Calculated properties

[r2SCAN] Hf1 O5 Si1 Sr1 [C2/c], (100) face: E_surf = 0.7 J m-2
[r2SCAN] Ge2 Rh2 Sm1 [P4/nmm], (001) face: E_surf = 1.5 J m-2
[r2SCAN+rVV10] Cd1 Li4 Te3 [C222_1], (011) face: E_surf = 0.4 J m-2
[r2SCAN] AgCr2F7 [Pnma], (010) surface (remark: may be polar): E_surf = 1.2 J m-2
[r2SCAN] H6 Ir1 Sr1 Tl1 [F-43m], (551) face: E_surf = 0.3 J m-2
[r2SCAN] Al1 Cu2 Pt4 Zn1 [Cmmm], (001) face: E_surf = 2.0 J m-2
[PBEsol] VRe4B3 [I4/mcm], (001) surface: E_surf = 3.5 J m-2
[r2SCAN+rVV10] Ce2MnN3 [Immm], (103) surface: E_surf = 1.7 J m-2
[r2SCAN] Al1 Be1 F5 [Pnma], (100) face: E_surf = 0.8 J m-2
[r2SCAN] Co5Pt4 [Cmcm], (001) surface: E_surf = 1.3 J m-2
[r2SCAN] Ca2 P2 Sr1 [P-3m1], (10-12) face: E_surf = 0.7 J m-2
[r2SCAN] Cs1 Pt2 Se3 [R-3m], (0001) face: E_surf = 0.1 J m-2
[r2SCAN] Ba2 Hf1 O6 Ta1 [P-3m1], (10-12) face: E_surf = 1.3 J m-2
[r2SCAN+rVV10] Ga2 Pt1 Rb1 [R-3m], (0001) face: E_surf = 0.2 J m-2
[r2SCAN] Ca1 Ir2 P2 [P3_221], (10-10) face (remark: may be polar): E_surf = 1.4 J m-2
[r2SCAN] Hf1 N4 Zr2 [I-42d], (213) face: E_surf = 2.0 J m-2
[r2SCAN] C2 Ta1 W1 [P6_3/mmc], (20-21) face: E_surf = 2.8 J m-2
[r2SCAN+rVV10] cubic perovskite BaNbO3 [Pm-3m], (110) surface: E_surf = 1.8 J m-2
[r2SCAN+rVV10] LaI2Cl [Cmcm], (041) surface: E_surf = 0.1 J m-2
[r2SCAN] Co1 Ni1 O8 Rh4 [F-43m], (100) face (remark: may be polar): E_surf = 1.7 J m-2
[r2SCAN] AlTi4N3 [P63/mmc], (10-12) surface: E_surf = 2.2 J m-2
[r2SCAN] Zr2O [I41/amd], (100) surface: E_surf = 1.5 J m-2
[r2SCAN] K2CdZnP2 [Pmmn], (110) surface: E_surf = 0.5 J m-2
[r2SCAN] O17 Si9 [P3_1], (11-20) face: E_surf = 1.7 J m-2
[r2SCAN+rVV10] Al1 As8 Sb1 Si2 Te6 [R3], (01-18) face (remark: may be polar): E_surf = 0.4 J m-2
[r2SCAN] Ge2 Ir2 Mg1 Pt1 [Pnma], (001) face: E_surf = 1.1 J m-2
[r2SCAN] As1 Hf2 Pd1 Rh1 Sn1 [R3m], (10-14) face (remark: may be polar): E_surf = 1.8 J m-2
[r2SCAN+rVV10] aluminum telluride [Cc], (10-1) face: E_surf = 0.5 J m-2
[r2SCAN] In4 Pt2 Zr5 [Pnnm], (100) face: E_surf = 1.6 J m-2
[r2SCAN] Ba1 S4 Tb2 [Pnma], (101) face: E_surf = 0.7 J m-2
[r2SCAN] YRh2 [P63/mmc], (10-11) surface: E_surf = 1.9 J m-2
[r2SCAN] Br3 Cd2 Li3 Mg1 Te3 [Pmn2_1], (100) face: E_surf = 0.2 J m-2